{"compound": "C2 Nb1 Ta1", "space_group": "P-6, #174", "system": "Pb substituting for Ta (PbTa) (3-fold site), with 11.1% lead", "method": "DFT (PBEsol)", "cell length a [Å]": 5.307, "c [Å]": 5.958, "average of the 3 shortest interatomic distances from the doping site [Å]": 2.619, "relative change in volume per atom [%]": 1.782}
{"compound": "Cu1 Fe1 O6 Ti2", "space_group": "R3, #146", "method": "DFT (PBEsol)", "cell length a [Å]": 5.040, "c [Å]": 13.82}